Computed values

Formula	Symmetry	System	Functional	Remark	Result	measured
α-tin(II) sulfide	-	+1.6% biaxial strain in the (001) plane	LAK	doubtful	electron effective mass 0.28 m_e	unstrained SnS (orthorhombic, Pnma): electron mass 0.45 m_e (density-of-states)
In7AlAs8	Amm2	on the lattice of In7AlSb8	r²SCAN	-	mean distance to the nearest neighbour 2.770 Å; mean distance from the As site to its 4 nearest neighbours 2.817 Å	-
monoclinic Mg2Pt4AlGa3	C2/c	-	GGA-PBEsol	-	density of states within about 0.4 eV of the Fermi level 0.338 states/eV per atom; energy relative to the Fmm2 order -0.976 meV/atom	-
triclinic C2H6N10S2	P-1	-1% biaxial strain in the (001) plane	HSE06+BSE	-	binding energy of the lowest direct exciton 1.317 eV; energy of the lowest bright exciton 2.207 eV	-
tetragonal LaNiRuSn2	P4/nmm	-	PET-OMat-S (machine-learned potential)	-	volume 21.3 Å³/atom	-
tetragonal ScZrN2	P4/mmm	-	r²SCAN	-	formation energy -2.15 eV/atom	-
tetragonal cobalt distannide (CoSn2)	I4/mcm	+3% uniaxial strain along [100], other dimensions held	LDA	-	computed band gap 0.00 eV	-
orthorhombic CuRhSnSe4	Imma	-	r²SCAN	-	hole mass (harmonic mean over directions) 0.741 m_e	-